formula & system & method & Wiberg bond order from Ga to Cl & Wiberg bond order from Ga to hydroxide & lowest Wiberg bond order from Ga to water & highest Wiberg bond order from Ga to water \\
\hline
aqueous [GaCl2(OH)(H2O)2] & trigonal bipyramidal, singlet & ωB97M-V/SMD//B3LYP-D4 with no outer waters & 0.79 & 0.69 & 0.29 & 0.30 \\